Crystal & Space group & System & Functional & Result & expt. \\
\hline
hafnium carbide (Hf4C3) & C2/m, no. 12 & - & r²SCAN+rVV10 & bulk modulus 197 GPa & - \\
ScPtAl intermetallic & P-62m, no. 189 & - & r²SCAN, harmonic & lowest optical phonon at Γ (negative if imaginary) by r2SCAN 88 cm⁻¹; highest phonon at Γ without the LO shift by r2SCAN 317 cm⁻¹; lowest phonon among the waves that double the cell (negative if imaginary) by r2SCAN 43 cm⁻¹; most imaginary phonon (negative, or 0 if there is none) by r2SCAN 0 cm⁻¹; top of the phonon spectrum by r2SCAN 317 cm⁻¹; mean phonon frequency by r2SCAN 180 cm⁻¹ & - \\
AuPb3 intermetallic & Pm-3m, no. 221 & - & DFT (r2SCAN) & shear modulus 8 GPa; Young's modulus 23 GPa & - \\
LaAsP4 & P21/m & - & the Bethe-Salpeter equation for an X-ray absorption spectrum (on r²SCAN's bands) & cross-section at the first peak of the P K edge by the Bethe-Salpeter equation 0.27 Mb & - \\
Mg2InAsN4 & Pmn21 & - & hybrid DFT (HSE06) & lattice thermal conductivity along a at 300 K by the Boltzmann equation in HSE06 42.46 W/(m K); lattice thermal conductivity along b at 300 K by the Boltzmann equation in HSE06 32.34 W/(m K); lattice thermal conductivity along c at 300 K by the Boltzmann equation in HSE06 43.20 W/(m K); free path beyond which half of the heat is carried at 300 K by the Boltzmann equation in HSE06 462.5 nm; mean lattice thermal conductivity with one isotope of each element at 300 K by the Boltzmann equation in HSE06 39.91 W/(m K); share of the heat-carrying phonons' scattering that is by four-phonon collisions at 300 K by the Boltzmann equation in HSE06 2.5 % & - \\
Cs3Bi4 & Immm & - & r²SCAN+rVV10 & volume 50 Å³/atom & - \\
α-GeTe & R3m, no. 160 & - & hybrid DFT (HSE06) & theoretical band gap 0.8 eV & optical gap 0.8 eV (crystalline, approximate absorption edge, probably Burstein-shifted above the true gap) \\
GaAl2P3 & Cc & - & DFT (r2SCAN) & lattice thermal conductivity along a at 300 K by the Boltzmann equation in r2SCAN 38.39 W/(m K); lattice thermal conductivity along b at 300 K by the Boltzmann equation in r2SCAN 35.36 W/(m K); lattice thermal conductivity along c at 300 K by the Boltzmann equation in r2SCAN 39.93 W/(m K); free path beyond which half of the heat is carried at 300 K by the Boltzmann equation in r2SCAN 364.0 nm; mean lattice thermal conductivity with one isotope of each element at 300 K by the Boltzmann equation in r2SCAN 38.65 W/(m K); share of the heat-carrying phonons' scattering that is by four-phonon collisions at 300 K by the Boltzmann equation in r2SCAN 4.9 % & - \\
CuIn2AsTe2 (010) & Imm2, no. 44 & - & r²SCAN+rVV10 & ionization energy 4.4 eV & - \\
antiperovskite Mn3IrN & Pm-3m, no. 221 & - & DFT (r2SCAN) & net moment 0.0 μB/atom & - \\
radium scandium fluoride (RaSc2F8) & C2/m, no. 12 & (001) surface & DFT (r2SCAN) & surface energy 0.3 J/m2 & - \\
calcium yttrium telluride (CaY2Te4) & P2/m, no. 10 & - & DD-RSH-CAM with spin-orbit coupling & theoretical excess of the least direct gap over the band gap by DD-RSH-CAM 0.00 eV & - \\